WPt9In2 (P4/mmm), Pd substituting for Pt (site 3 of 4), 1 in 18 by GGA-PBEsol -> electronic density of states near the Fermi level (within about 0.4 eV) 0.521 states/eV per atom
Si5C3 (No. 156), Li_i× defect, 32-atom supercell by GFN1-xTB (tight binding) -> electronic density of states near the Fermi level (within about 0.4 eV) 0.111 states/eV per atom
MnW2B4 (No. 71) by r²SCAN -> electronic density of states near the Fermi level (within about 0.4 eV) 0.424 states/eV per atom, spin polarisation near the Fermi level 18.69 %, largest on-site spin moment 3.017 μ_B
Ta14AuS2 (R-3), Te substituting for S, 1 in 4 by LDA -> electronic density of states near the Fermi level (within about 0.4 eV) 0.704 states/eV per atom
α-ditantalum carbide, Ir_Ta defect, 1 out of 18 by r²SCAN -> electronic density of states near the Fermi level (within about 0.4 eV) 0.299 states/eV per atom
Sc8As4S3 (C2/m), Zr substituting for Sc (next to 2 As and 3 S), 1 in 16 by MS-PBEl -> electronic density of states near the Fermi level (within about 0.4 eV) 0.393 states/eV per atom
LaMo2Si2C (No. 123), Al_Si defect, 1 out of 8 by r²SCAN+SOC -> electronic density of states near the Fermi level (within about 0.4 eV) 0.470 states/eV per atom
YTaN2 (No. 166), Lu_Y defect, 1 out of 7 by r²SCAN -> electronic density of states near the Fermi level (within about 0.4 eV) 0.320 states/eV per atom
Ag5Al7 (P2/m) by HSE06 -> electronic density of states near the Fermi level (within about 0.4 eV) 0.297 states/eV per atom
Ba2Sr3Ga5Sn (No. 187) by r²SCAN (remark: doubtful) -> electronic density of states near the Fermi level (within about 0.4 eV) 0.279 states/eV per atom
Rh2Co5 (No. 166), Ir_Co defect (site 1 of 3), 5% Ir-doped by GGA-PBEsol -> electronic density of states near the Fermi level (within about 0.4 eV) 1.312 states/eV per atom, spin polarisation near the Fermi level -28.56 %, net magnetic moment of the simulation cell (spin only) 35.02 μ_B, largest on-site spin moment 1.813 μ_B
CaAuAl (No. 129), Pb_Al defect, 1 out of 8 by HSE06 -> electronic density of states near the Fermi level (within about 0.4 eV) 0.362 states/eV per atom
MgSc2In (No. 123) by HISS -> electronic density of states near the Fermi level (within about 0.4 eV) 0.500 states/eV per atom
Hf6FeGe2 (P31m) by r²SCAN -> electronic density of states near the Fermi level (within about 0.4 eV) 0.919 states/eV per atom
Zr5Sb3P (No. 193) by r²SCAN+SOC -> electronic density of states near the Fermi level (within about 0.4 eV) 0.539 states/eV per atom
ZrS (zirconium monosulfide) (No. 129), La_Zr defect, 1 out of 16 by r²SCAN+SOC -> electronic density of states near the Fermi level (within about 0.4 eV) 0.557 states/eV per atom
Nb2WReSe8 (No. 25), Bi_Re defect, 1 out of 4 by HSE06+D3(BJ) (remark: doubtful: the cell isn't fully relaxed) -> electronic density of states near the Fermi level (within about 0.4 eV) 0.204 states/eV per atom, spin polarisation near the Fermi level -5.44 %, net magnetic moment of the simulation cell (spin only) 3.37 μ_B, largest on-site spin moment 0.602 μ_B
Hf4AuGaN2 (No. 187), Fe_Ga defect, 1 out of 4 by HSE06 -> electronic density of states near the Fermi level (within about 0.4 eV) 0.292 states/eV per atom, spin polarisation near the Fermi level 2.45 %, net magnetic moment of the simulation cell (spin only) 3.095 μ_B, largest on-site spin moment 3.257 μ_B
L12 TaCo3, vanadium incorporated on the Ta sublattice, 1 out of 8 by r²SCAN -> electronic density of states near the Fermi level (within about 0.4 eV) 0.805 states/eV per atom
NbWMo2Si8 (No. 139), Si_Mo× defect, 24-atom supercell by r²SCAN -> electronic density of states near the Fermi level (within about 0.4 eV) 0.253 states/eV per atom
TiTa2B4 (No. 71) by HISS -> electronic density of states near the Fermi level (within about 0.4 eV) 0.146 states/eV per atom
Pd7Au3Zn2 (No. 69), Ag_Zn defect, 1 out of 6 by r²SCAN -> electronic density of states near the Fermi level (within about 0.4 eV) 0.671 states/eV per atom
IrRhNi2 (No. 119), Au_Rh defect, 1 out of 9 by HSE12 -> electronic density of states near the Fermi level (within about 0.4 eV) 0.625 states/eV per atom
W3SnS7Se (No. 156) by HSE06 -> electronic density of states near the Fermi level (within about 0.4 eV) 0.023 states/eV per atom
Mg2ScZn (No. 216), V_Zn× defect, 32-atom supercell by r²SCAN -> electronic density of states near the Fermi level (within about 0.4 eV) 0.447 states/eV per atom
Ba4GeP (No. 70), Sb_Ge defect, 1 out of 4 by GGA-PBEsol -> electronic density of states near the Fermi level (within about 0.4 eV) 0.660 states/eV per atom
Sc2AuGa3 (P3m1), neutral Sc interstitial, 36-atom cell by HSE06 -> electronic density of states near the Fermi level (within about 0.4 eV) 0.275 states/eV per atom
anti-ThCr2Si2-type La2BiO2, Nb_Bi defect, 1 out of 5 by vdW-DF-cx -> electronic density of states near the Fermi level (within about 0.4 eV) 0.389 states/eV per atom
RuMn3S6 (No. 148) by r²SCAN (remark: not the ground state) -> electronic density of states near the Fermi level (within about 0.4 eV) 0.426 states/eV per atom, spin polarisation near the Fermi level 86.77 %, largest on-site spin moment 3.921 μ_B
Pt7Ni (Fm-3m), neutral O interstitial, 32-atom cell by r²SCAN (remark: doubtful: the cells may be in different spin or electronic states, so their differences needn't come from the stated change) -> electronic density of states near the Fermi level (within about 0.4 eV) 1.085 states/eV per atom, spin polarisation near the Fermi level -17.11 %, net magnetic moment of the simulation cell (spin only) 8.472 μ_B, largest on-site spin moment 1.234 μ_B
Y8As3Te4Se (No. 166), Zr_Y defect (next to 3 As and 3 Te), 1 out of 16 by optPBE-vdW -> electronic density of states near the Fermi level (within about 0.4 eV) 0.424 states/eV per atom
MgZrAu6 (C2/m), Ta substituting for Zr, 1 in 4 by r²SCAN -> electronic density of states near the Fermi level (within about 0.4 eV) 0.339 states/eV per atom